formula; space group; case; theory; remark; result
Hg₂AsCl₂; C2/m; neutral antisite mercury on the chlorine sublattice (Hg_{Cl}) (site 2 of 3), 40 atoms per supercell; HSE06; -; "calculated maximum gap around the Fermi energy 1.838 eV; calculated HOMO-LUMO energy gap ΔE_HL 0.000 eV"
Fe-Ga compound FeGa; R-3m; -; r²SCAN; -; "average DOS within approximately ±0.4 eV of the Fermi level 0.456 states/eV per atom; spin polarization near the Fermi level -55.52 %; highest spin magnetic moment among all atomic sites 2.660 μ_B"
Mn-Au-Ag compound MnAu₂Ag₆; C2/m; (100) face, 11.7 Å thick film; r²SCAN; -; workfunction 4.10 eV
Mg-Pt compound Mg₅Pt₃; I4/mcm; (101) face, 11.7 Å thick film; r2SCAN+SOC; -; workfunction 3.69 eV
corundum-type titanium sesquioxide; -; chromium-for-titanium substitution (Cr_{Ti}), 12.5% Cr doping; r²SCAN; -; "spin polarization near the Fermi level -1.30 %; total spin magnetic moment of the cell 2.085 μ_B; highest spin magnetic moment among all atomic sites 2.464 μ_B"
LiSnBr3; -; neutral Sn vacancy in a sheet, 20-atom cell; PBEsol; -; "calculated maximum gap around the Fermi energy 1.536 eV; calculated HOMO-LUMO energy gap ΔE_HL 0.786 eV"
W-Pt-Ag-Au compound W₂Pt₂AgAu; Imma; -; SCAN+rVV10; -; calculated band-gap energy 0.00 eV
BiSb3SeTe5; -; neutral Te vacancy (site 2 of 5) in a sheet, 20-atom cell; PBEsol; doubtful; conduction band minimum below the vacuum level 4.34 eV
GaAl3As2Sb2; P-4m2; neutral Sb-on-Ga antisite, 32-atom cell; HSE12; -; calculated maximum gap around the Fermi energy 0.509 eV
AlZr₃C₂ MAX phase; -; titanium-for-zirconium substitution (Ti_{Zr}) (3-fold site), 1 of 24 replaced; r²SCAN; -; "a-axis lattice constant 3.327 Å; c-axis lattice parameter 19.86 Å; mean distance between the dopant and its 3 nearest neighbours 2.139 Å; volume change per atom -0.890 %"
PdAu; C2/m; neutral H interstitial, 36-atom cell, Au-rich; HSE06; doubtful: it includes the strain energy of another functional's geometry; ΔE_f -0.22 eV
CrV₂WN₄ (chromium vanadium tungsten nitride); P-6m2; sulfur-for-nitrogen substitution (S_{N}) (next to 3 V and 3 W), 1 of 16 replaced; r²SCAN; -; ΔE_sub 3.14 eV